Simulation summary

According to hybrid DFT (HSE06), the (010) surface plane of RaAg₂SnS₄ (No. 23) (3.6 Å thick film) has a surface energy of 0.22 J/m2. According to hybrid DFT (HSE06), the (110) surface of Au4Ag (C2/m) (10.3 Å film) (remark: doubtful: it includes the strain energy of another functional's geometry) has a surface energy of 1.02 J/m2. At the HISS level, P at the O position (PO) in SrLa₂O₄ (No. 227) (sublattice concentration 1/16) shows a theoretical gap between filled and empty levels of 1.749 eV, a net spin moment of the cell of 1 μB and a largest spin moment on one atom of 0.608 μB. According to DFT (PBEsol), a neutral Ti vacancy defect (VTi) in MgLu₂TiO₆ (No. 14) (40 atoms/cell) has a net spin moment of the cell of 4 μB and a largest spin moment on one atom of 0.458 μB.